DFT results

Q: What does r2SCAN give for La₂MgNi₂ (P4/mbm, #127)?
A: The modulus of rigidity is 21.1 GPa, the Young's modulus of elasticity is 56.4 GPa, the Poisson's ratio ν is 0.33, the volumetric mass density is 6.15 g/cm3, the hydrostatic bulk modulus is 56.7 GPa and the universal anisotropy is 0.66.

Q: What does r2SCAN give for SrGaF₆ (Fm3̄m, #225)?
A: The distance between the nearest gallium and fluorine atoms is 1.88 Å and the distance between the nearest strontium and fluorine atoms is 2.41 Å.

Task: estimate the r2SCAN result for HfZrAsP (P6₃mc, #186) (remark: metallic, and in good metals electrons carry most of the heat).
Answer: electronic thermal conductivity from the Wiedemann–Franz law at 300 K 28 W/m-K, B/G ratio 1.64, compressional wave velocity 5.57 km s⁻¹, shear-wave speed cs 3.23 km s⁻¹, vm 3.58 km s⁻¹, TD 399 K and minimal lattice thermal conductivity (k_min) 0.94 W/m-K

Q: What does r2SCAN shifted to the HSE06 gap give for Cu₁₀Te₄S₁₃ (Cm, #8)?
A: The n(589 nm) at 49° from the a axis is 3.44, the n (E ∥ b, λ = 589 nm) is 3.76 and the n at 589 nm along the indicatrix axis 15° from the crystallographic c axis is 3.97.

Task: estimate the r2SCAN result for CaIn (Pm3̄m, #221).
Answer: calculated band gap 0.0 eV

Q: What does r2SCAN+rVV10 give for Sr₂SiTe₂Se₂ (P2₁/m, #11)?
A: The Si 3p electron count per atom (filled states) is 2.4, the Te 5s electron count per atom (filled states) is 1.8, the centre of gravity of the occupied Te 5s states with respect to the top of the valence band is -10.63 eV, the Te 5p electron count per atom (filled states) is 4.9, the centre of gravity of the occupied Te 5p states with respect to the top of the valence band is -1.94 eV and the Se 4p electron count per atom (filled states) is 4.9.

Q: What does HSE06 give for CaV₃O₈ (C2/m, #12)?
A: The largest absolute integrated magnetization in any V atomic sphere is 0.78 μ_B.

Q: What does r2SCAN give for AgRhO₃ (Pmma, #51)?
A: The slope of ln(magnetic moment) vs. ln(volume) is 10.5 and the hydrostatic bulk modulus is 162 GPa.

Task: estimate the r2SCAN+rVV10 result for zinc diazide (P2₁/c, #14).
Answer: modulus of rigidity 12.4 GPa, Young's modulus of elasticity 32.5 GPa, Poisson's ratio ν 0.31, volumetric mass density 2.66 g/cm3, hydrostatic bulk modulus 27.5 GPa and universal anisotropy 1.2

Task: estimate the r2SCAN result for CrCu3Au12 (P4/mmm).
Answer: distance between the nearest copper and gold atoms 2.82 Å, shortest Au–Au distance 2.83 Å and distance between the nearest chromium and gold atoms 2.86 Å

Task: estimate the r2SCAN result for Pb₂NdAl₃O₈ (Pn3̄m, #224).
Answer: average QTAIM charge of Pb 1.35 e, average QTAIM charge of Nd 2.26 e, average QTAIM charge of Al 2.57 e and average QTAIM charge of O -1.58 e

Task: estimate the r2SCAN+rVV10 result for Li₆PbI₈ (Fm3̄m, #225).
Answer: distance between the nearest lithium and iodine atoms 3.03 Å and distance between the nearest lead and iodine atoms 3.16 Å

Q: What does r2SCAN give for Ba10TiRu4O20 (Fmm2)?
A: The average QTAIM charge of Ba is 1.55 e, the average QTAIM charge of Ti is 2.30 e, the average QTAIM charge of Ru is 1.78 e and the average QTAIM charge of O is -1.25 e.

Q: What does r2SCAN give for SrPt₂Al₅ (Immm, #71)?
A: The calculated E_gap with SO coupling is 0.00 eV.

Task: estimate the r2SCAN result for NbAlB₄ (P6/mmm, #191).
Answer: average QTAIM charge of Nb 1.31 e, average QTAIM charge of Al 2.35 e and average QTAIM charge of B -0.92 e

Task: estimate the r2SCAN result for ZrPdCu₂ (Cmcm, #63).
Answer: ħω_p (intraband, unscreened) 3.56 eV, minimum Drude plasma frequency over polarization directions 2.39 eV, first (lowest) plasmon energy 13.76 eV, solar-weighted absorptance of an optically thick sample 45 %, light transmittance τv of a 10 nm layer 18 % and hyperbolic window width 0.00 eV